When the reaction C2H2N3* + H* → triazole at a full inhibitor layer of 1,2,4-triazole (bound by triazole + OH* → C2H2N3* + H2O; 3.4 per nm²) on amorphous SiO2 with 4.1 OH/nm² (cell footprint 1.45 nm²) is calculated with transition-state theory on r²SCAN+rVV10 (remark: this method missed its lab check on layers' densities and losses; a lower path may exist; one patch of a glass that a learned potential made; the adsorbed product is no minimum; the loss may only thin the layer; the products lie above the transition state; the slab has a lower form), the log10(net TOF / s⁻¹) at 150 °C, without competing reactions is -5.5, the log10(net TOF / s⁻¹) at 250 °C, without competing reactions is -1.1, the log10(net TOF / s⁻¹) at 350 °C, without competing reactions is 1.9 and the log10(net TOF / s⁻¹) at 450 °C, without competing reactions is 4.0.